DFT results

Calculations on Al8P7As (space group Cm) with PBEsol (remark: doubtful) yield an electron band mass of 0.20 m_e.
With LAK, we obtain for Sr$_3$Si$_2$As$_4$ (space group C2/c, no. 15) an electron band mass of 0.46 m_e.
With r2SCAN, we obtain for Cd$_5$MgS$_3$Se$_3$ (space group P3m1, no. 156) an electron band mass of 0.14 m_e.
Calculations on InGaScAlO$_6$ (space group Cm, no. 8) (+0.75% biaxial strain in the (001) plane) with PBEsol yield an electron band mass of 0.32 m_e.
With LDA, we obtain for ordered PbTi$_{0.5}$Hf$_{0.5}$O$_3$ (space group Pmm2, no. 25) (-1% biaxial strain in the (001) plane) (remark: doubtful) an electron band mass of 0.97 m_e.
Calculations on SrAl$_2$ZrO$_6$ (space group I$\bar{4}$2m, no. 121) (at 2.5 GPa) with mBJ yield an electron band mass of 1.37 m_e.
With GFN1-xTB (tight binding), we obtain for ordered W$_{0.25}$Mo$_{0.75}$S$_{0.75}$Se$_{1.25}$ (space group P3m1, no. 156) (+3% biaxial strain in the (0001) plane) an electron band mass of 0.85 m_e.
Calculations on CdGe2Br6 (space group P-3m1) with LDA yield an electron band mass of 0.32 m_e.